DFT results

A vacancy on the Ga sublattice adjacent to H in an interstitial position in α-gallium nitride (charge -1, spin 1/2, about C1 symmetry, nucleus: Ga with 4 N at 1.93 to 1.95 Å, 1.93 Å from the atom with the most spin) was studied in HSE06 (remark: the isotropic part lacks core polarization), where its ⁶⁹Ga principal hyperfine coupling constant (smallest in magnitude) equals -101 MHz, its intermediate-magnitude principal value of the ⁶⁹Ga hyperfine tensor equals -103 MHz and its largest-magnitude principal value of the ⁶⁹Ga hyperfine tensor equals -104 MHz.